substitutional Ti on Al sites at the Al$_3$Sc(111)/TiN(111) interface (N-terminated TiN) (1 solute per 0.87 nm², 1:4 surface unit cell match, twist angle 0°, TiN strain -3.4% and -3.4%) was studied in r2SCAN meta-GGA (remark: not checked against measurements; an idealized interface, with no sites tried inside the TiN), where its segregation energy from a substitutional site in bulk Al3Sc (negative if bound) (most stable site) equals -1.58 eV.